Calculated properties

Within r2SCAN+rVV10, Hf single atom + 2 V_S (adjacent, both top layer) in free-standing 1H-MoS2 monolayer (where it lands from above) (remark: this method missed its lab check) is found to have a height relative to the layer mid-plane (negative below) of 1.96 angstrom. Within r2SCAN+rVV10, Zn/GaS monolayer with one upper-face S monovacancy (one Zn atom, no substrate) (where it lands from above) (remark: this method missed its lab check) is found to have a height relative to the layer mid-plane (negative below) of 4.56 angstrom. Within r2SCAN+rVV10, one Pt atom on free-standing monolayer 1T-HfS2 with one S vacancy in the upper face (where it lands from below) (remark: this method missed its lab check) is found to have a height relative to the layer mid-plane (negative below) of -1.16 angstrom. Within r2SCAN+rVV10, one In atom on free-standing monolayer InSe with one Se vacancy in the upper face (where it lands from below) (remark: this method missed its lab check) is found to have a height relative to the layer mid-plane (negative below) of -4.84 angstrom. Within r2SCAN+rVV10, one C atom on a free-standing trigonal prismatic (1H) WS2 monolayer with one top-plane S atom removed (at the transition state for passing through) (remark: bonds of the sheet break open) is found to have a height above the sheet's mid-plane of -1.42 Å, an AIM atomic charge q(C) of -0.60 e, a magnetic moment in the PAW sphere of C of 0.00 μB, a nearest-neighbour C(guest)–S(sheet) separation of 1.72 angstrom, a nearest-neighbour C(guest)–W(sheet) separation of 1.94 angstrom and a largest atomic shift in the 2D host lattice of 0.65 angstrom. In single atom + 2 V_S (adjacent, both top layer) in free-standing 1H-MoS2 monolayer (where it lands from below) was studied in r2SCAN+rVV10 (remark: this method missed its lab check), where its height relative to the layer mid-plane (negative below) equals -3.75 angstrom. single Al atom on freestanding 1T-HfS2 monolayer with one S vacancy in the top S layer (at the transition state for passing through) was studied in r2SCAN+rVV10, where its height relative to the layer mid-plane (negative below) equals -0.20 angstrom, its Bader partial charge of aluminum equals 1.22 e, its minimum Al–S separation equals 2.31 angstrom, its minimum Al–Hf separation equals 2.57 angstrom and its E_def of the sheet equals 1.55 eV. Within r2SCAN+rVV10, single Pt atom on freestanding 1T-PtSe2 monolayer with one Se vacancy in the top Se layer (at the transition state for passing through) is found to have a height relative to the layer mid-plane (negative below) of -0.20 angstrom, a Bader partial charge of platinum of -0.01 e, a Hirshfeld-partitioned spin magnetization on Pt of 0.00 μ_B, a total magnetization of 0 μ_B, a minimum Pt-Pt interatomic separation of 2.49 angstrom and a minimum Pt–Se separation of 2.50 angstrom.